First-principles data

formula & space group & functional & remark & highest Γ-point phonon frequency [1/cm] \\
\hline
Ni2CoPd & P4/mmm & DFT-PBE & without LO-TO splitting & 262 \\
K2SrH2Br2 & P4/mmm, no. 123 & MACE-MPA-0+D3(BJ) (machine-learned potential) & without LO-TO splitting & 1230 \\
Mn2Fe3Ni5 & P2/m, no. 10 & MEAM (force field) & doubtful: it relaxed to a cell whose proportions differ from the given one's by over 8%; without LO-TO splitting & 280 \\
CrFeB8 & C2/m & PET-OMat-S (machine-learned potential) & without LO-TO splitting & 936 \\